Computed values

- NiCuSn2 [P-3m1], on the lattice of AuCuSn2: DFT (PBE) near-Fermi-level density of states (DOS, window half-width ≈ 0.4 eV) 0.505 states/eV per atom
- HfSnO4 [Cmmm], -2.4% uniaxial strain along [100]: DFT (PBEsol) calculated energy gap 2.4 eV
- Ba$_{3}$B$_{2}$As$_{4}$ [P2$_{1}$2$_{1}$2$_{1}$], at 6 GPa: r2SCAN meta-GGA volume 27 A^3/atom
- Ba$_{2}$SnTiO$_{6}$ [Fm$\bar{3}$m], +1% biaxial strain in the (001) plane: DFT (PBE) ρ 6.393 g/cc, average nearest-neighbor distance ⟨d$_{NN}$⟩ 2.191 Å, min. Ti–1NN distance 1.980 Å, maximum distance from Ti to its first-shell neighbors 2.017 Å, ε$_{zz}$ (z normal to the (001) plane) -0.673 %